Simulation summary

## ZrSi2 (space group Cmcm), free-standing 3.22 nm thick (010) film, 21 atomic layers, both faces Si-terminated and cut 2.14 Å above the next Zr layer, 300 K, current along [100]
PBEsol + non-self-consistent spin-orbit coupling on rescaled r2SCAN geometries results
remark: not checked against measurements
ballistic conductance divided by width (G$_{b}$/W): 14.2 G₀/nm
specific ballistic conductance G$_{b}$/A: 0.344 ×10¹⁵ S/m²
conductance per unit cross section relative to bulk in the ballistic limit: 1.01
bulk-normalized conductivity (CRTA, same τ as bulk): 0.814

## Al$_{2}$Sc (space group No. 227), suspended (111)-oriented film, 1.09 nm in thickness,, 9 atomic layers thick, terminated on each side by Al 1.64 Å above the next Sc plane before relaxation, current in the [10-1] direction at 300 K
PBEsol on rescaled r2SCAN geometries results
remark: not checked against measurements
ballistic conductance per unit width for a Fermi level shift of -0.2 eV: 8.56 G₀/nm
ballistic conductance per unit width for a Fermi level shift of -0.1 eV: 7.73 G₀/nm
ballistic conductance per unit width for a Fermi level shift of +0.1 eV: 6.51 G₀/nm
ballistic conductance per unit width for a Fermi level shift of +0.2 eV: 4.94 G₀/nm

## Pt2Al3 (space group P-3m1), free-standing 0.8 nm thick (10-10) film, 7 atomic layers, both faces Al-terminated, 300 K, current along [1-210]
PBEsol + non-self-consistent spin-orbit coupling on rescaled r2SCAN geometries results
remark: not checked against measurements
ballistic conductance divided by width (G$_{b}$/W): 2.64 G₀/nm
specific ballistic conductance G$_{b}$/A: 0.256 ×10¹⁵ S/m²
conductance per unit cross section relative to bulk in the ballistic limit: 0.535
bulk-normalized conductivity (CRTA, same τ as bulk): 0.412

## copper dialuminide (CuAl$_{2}$) (space group No. 140), suspended (101)-oriented film, 1.12 nm in thickness,, 18-atomic-layer slab, both surfaces Al-terminated, unrelaxed spacing of 0.34 Å to the subsurface Cu layer, ordered F adlayer (4.3 atoms/nm²) on the top surface, T = 300 K, transport along [1-1-1]
PBEsol on rescaled r2SCAN geometries results
remark: not checked against measurements
ballistic conductance per unit width for a Fermi level shift of -0.2 eV: 7.96 G₀/nm
ballistic conductance per unit width for a Fermi level shift of -0.1 eV: 7.38 G₀/nm
ballistic conductance per unit width for a Fermi level shift of +0.1 eV: 6.68 G₀/nm
ballistic conductance per unit width for a Fermi level shift of +0.2 eV: 6.73 G₀/nm

## TaSi2 (space group P6222), free-standing 1.75 nm thick (0001) film, 8 atomic layers, 300 K, current along [11-20]
RPBE on rescaled r2SCAN geometries results
remark: not checked against measurements
ballistic conductance divided by width (G$_{b}$/W): 11.1 G₀/nm
specific ballistic conductance G$_{b}$/A: 0.485 ×10¹⁵ S/m²
conductance per unit cross section relative to bulk in the ballistic limit: 1.31
bulk-normalized conductivity (CRTA, same τ as bulk): 0.999

## purple gold (AuAl$_{2}$) (space group No. 225), suspended (110)-oriented film, 0.21 nm in thickness,, conduction along [1-10] at 300 K, thickness of 1 atomic plane
PBEsol on rescaled r2SCAN geometries results
remark: not checked against measurements
ballistic conductance per unit width for a Fermi level shift of -0.2 eV: 3.83 G₀/nm
ballistic conductance per unit width for a Fermi level shift of -0.1 eV: 4.18 G₀/nm
ballistic conductance per unit width for a Fermi level shift of +0.1 eV: 4.65 G₀/nm
ballistic conductance per unit width for a Fermi level shift of +0.2 eV: 4.61 G₀/nm

## rhodium aluminide (RhAl) (space group No. 221), suspended (110)-oriented film, 5.05 nm in thickness,, conduction along [1-10] at 300 K, 24 atomic planes thick
DFT-r2SCAN results
remark: not checked against measurements
ballistic conductance divided by width (G$_{b}$/W): 24.1 G₀/nm
specific ballistic conductance G$_{b}$/A: 0.370 ×10¹⁵ S/m²
conductance per unit cross section relative to bulk in the ballistic limit: 0.900
bulk-normalized conductivity (CRTA, same τ as bulk): 0.781

## TaC (space group Fm-3m), free-standing 0.39 nm thick (111) film, 3 atomic layers, both faces Ta-terminated, 300 K, current along [10-1]
PBEsol on rescaled r2SCAN geometries results
remark: not checked against measurements
ballistic conductance per unit width for a Fermi level shift of -0.2 eV: 6.36 G₀/nm
ballistic conductance per unit width for a Fermi level shift of -0.1 eV: 5.75 G₀/nm
ballistic conductance per unit width for a Fermi level shift of +0.1 eV: 5.32 G₀/nm
ballistic conductance per unit width for a Fermi level shift of +0.2 eV: 4.54 G₀/nm